r2SCAN+rVV10 predicts that the reaction Ru(dmpd)2 → C14H21Ru* + H* (by C-H scission; Ru(dmpd)2 = bis(2,4-dimethylpentadienyl)ruthenium) at a full inhibitor layer of bis(dimethylamino)dimethylsilane (bound by SiMe2(NMe2)2 → SiC6H17N2* + ½ H2; 1.9 per nm²) on Ru (0001), bare (1.57 nm² supercell) (remark: the inhibitors move aside, over an unknown barrier) has a q_B(reacting C, TS) from Bader charge analysis of -0.09 e and a q_B(reacting H, TS) from Bader charge analysis of -0.14 e.
r2SCAN+rVV10 predicts that the reaction Hf(NMe2)4 → C8H23HfN4* + H* (by C-H scission; Hf(NMe2)4 = tetrakis(dimethylamido)hafnium) at a full inhibitor layer of iodoethane (bound by EtI → C2H5* + I*; 2.7 per nm²), less one molecule per cell, on Cu (111), bare (1.48 nm² supercell) (remark: an unconfirmed saddle) has a q_B(reacting C, TS) from Bader charge analysis of 0.55 e and a q_B(reacting H, TS) from Bader charge analysis of -0.23 e.